Simulation summary

Compound & Space group & System & Functional & Result \\
\hline
K2SnSeO6 & Fm-3m & temperature: 300 & PET-OMAD, anharmonic (SCPH), on a structure that the potential relaxed and DFT didn't & minimum static SCPH frequency in the supercell at 300 K with a machine-learning interatomic potential 80 1/cm; SCPH static frequency of the lowest cell-doubling phonon at 300 K with an MLIP 93 1/cm; anharmonicity metric σ_A (MLFF-based SCPH, T = 300 K) 0.31; SCPH phonon free energy at 300 K using a machine learning interatomic potential 21.2 meV atom⁻¹; dynamical stabilization temperature (SCPH, machine-learned potential) 0.0 K \\
lithium pertechnetate (LiTcO4) & Fd-3m & - & PBEsol & formation energy per atom -1.66 eV atom⁻¹ \\
MnNbO4 & I41md & element: Mn & PBEsol+U+V & average U value from linear response theory 7.71 eV; mean extended Hubbard parameter V for metal–ligand pairs (linear response) 1.34 eV; fraction of d character at the top of the valence band in PBEsol+U+V 23 % \\
AlB2-type silver diboride & - & - & r2SCAN & density ρ 6.73 g cm⁻³; decomposition energy (negative if stable) 519 meV atom⁻¹; cohesive energy (E_coh) 4.56 eV atom⁻¹; Fermi-level density of states 0.27 per eV per atom \\